Calculated properties

## Ti2CuO5 [C2/c, No. 15]
r2SCAN shifted to the HSE06 gap results
zero-frequency electronic refractive index: 2.25
high-frequency dielectric constant ε_∞: 5.05
refractive index at 589 nm: 2.32
birefringence Δn at long wavelengths: 0.057
birefringence at 589 nm: 0.067
Abbe's number: 22

## VHgLiO4 [P-42_1m, No. 113]
r2SCAN+rVV10 shifted to the HSE06 gap results
zero-frequency electronic refractive index: 2.03
high-frequency dielectric constant ε_∞: 4.13
refractive index at 589 nm: 2.09
birefringence Δn at long wavelengths: 0.069
birefringence at 589 nm: 0.080
Abbe's number: 24

## Na7Co2O6 [Cc]
r2SCAN+U shifted to the HSE06 gap results
zero-frequency electronic refractive index: 1.73
high-frequency dielectric constant ε_∞: 2.99
refractive index at 589 nm: 1.80
birefringence Δn at long wavelengths: 0.101
birefringence at 589 nm: 0.124
energy at which direct absorption first reaches 1 per micrometre: 2.55 eV

## C14H9IN4O2 [P2_1, No. 4]
r2SCAN+rVV10 shifted to the HSE06 gap results
zero-frequency electronic refractive index: 1.89
high-frequency dielectric constant ε_∞: 3.59
refractive index at 589 nm: 1.97
birefringence Δn at long wavelengths: 0.244
birefringence at 589 nm: 0.290
energy at which direct absorption first reaches 1 per micrometre: 2.79 eV

## In4AsP3 [Amm2, No. 38]
r2SCAN+rVV10 shifted to the HSE06 gap results
zero-frequency electronic refractive index: 3.11
high-frequency dielectric constant ε_∞: 9.68
refractive index at 589 nm: 3.50
birefringence Δn at long wavelengths: 0.002
birefringence at 589 nm: 0.010
energy at which direct absorption first reaches 1 per micrometre: 1.17 eV

## Ni3Li2TeO8 [C2/m, No. 12]
r2SCAN+U shifted to the HSE06 gap results
zero-frequency electronic refractive index: 2.17
high-frequency dielectric constant ε_∞: 4.71
refractive index at 589 nm: 2.58
birefringence Δn at long wavelengths: 0.166
birefringence at 589 nm: 0.630
energy at which direct absorption first reaches 1 per micrometre: 2.07 eV

## Ac3PtO6 [P2/m]
r2SCAN shifted to the HSE06 gap results
zero-frequency electronic refractive index: 2.25
high-frequency dielectric constant ε_∞: 5.05
refractive index at 589 nm: 2.05
birefringence Δn at long wavelengths: 0.375
birefringence at 589 nm: 0.261
energy at which direct absorption first reaches 1 per micrometre: 1.65 eV

## Na6UMo4O18 [P-1]
r2SCAN shifted to the HSE06 gap results
zero-frequency electronic refractive index: 1.84
high-frequency dielectric constant ε_∞: 3.39
refractive index at 589 nm: 1.88
birefringence Δn at long wavelengths: 0.011
birefringence at 589 nm: 0.014
Abbe's number: 30

## C13H7ClF3NO2S [P-1, No. 2]
r2SCAN+rVV10 shifted to the HSE06 gap results
zero-frequency electronic refractive index: 1.85
high-frequency dielectric constant ε_∞: 3.44
refractive index at 589 nm: 1.94
birefringence Δn at long wavelengths: 0.377
birefringence at 589 nm: 0.483
Abbe's number: 10

## ReLaK2O6 [Fm-3m, No. 225]
r2SCAN shifted to the HSE06 gap results
zero-frequency electronic refractive index: 2.12
high-frequency dielectric constant ε_∞: 4.51
refractive index at 589 nm: 2.23
Abbe's number: 13
energy at which direct absorption first reaches 1 per micrometre: 3.61 eV
calculated absorption threshold measured from the band-gap energy: 0.70 eV

## CoFe2P3O12 [R-3c, No. 167]
r2SCAN+U shifted to the HSE06 gap results
zero-frequency electronic refractive index: 2.06
high-frequency dielectric constant ε_∞: 4.25
refractive index at 589 nm: 2.43
birefringence Δn at long wavelengths: 0.070
birefringence at 589 nm: 0.400
energy at which direct absorption first reaches 1 per micrometre: 1.80 eV

## MgCdS2 [C2/m]
r2SCAN shifted to the HSE06 gap results
zero-frequency electronic refractive index: 2.20
high-frequency dielectric constant ε_∞: 4.83
refractive index at 589 nm: 2.29
birefringence Δn at long wavelengths: 0.047
birefringence at 589 nm: 0.060
Abbe's number: 17

## ReO2Cl3 [Pnnm, No. 58]
r2SCAN+rVV10 shifted to the HSE06 gap results
zero-frequency electronic refractive index: 2.17
high-frequency dielectric constant ε_∞: 4.72
refractive index at 589 nm: 2.31
birefringence Δn at long wavelengths: 0.206
birefringence at 589 nm: 0.280
Abbe's number: 9.8

## K4SiO4 (potassium orthosilicate) [P2_1/c, No. 14]
r2SCAN shifted to the HSE06 gap results
zero-frequency electronic refractive index: 1.58
high-frequency dielectric constant ε_∞: 2.49
refractive index at 589 nm: 1.59
birefringence Δn at long wavelengths: 0.006
birefringence at 589 nm: 0.007
Abbe's number: 50

## C12H12CdI2N2 [C2/c, No. 15]
r2SCAN+rVV10 shifted to the HSE06 gap results
zero-frequency electronic refractive index: 1.91
high-frequency dielectric constant ε_∞: 3.66
refractive index at 589 nm: 1.99
birefringence Δn at long wavelengths: 0.360
birefringence at 589 nm: 0.437
Abbe's number: 14

## P2NHF4 [P21/c]
r2SCAN+rVV10 shifted to the HSE06 gap results
zero-frequency electronic refractive index: 1.58
high-frequency dielectric constant ε_∞: 2.50
refractive index at 589 nm: 1.60
birefringence Δn at long wavelengths: 0.091
birefringence at 589 nm: 0.101
Abbe's number: 41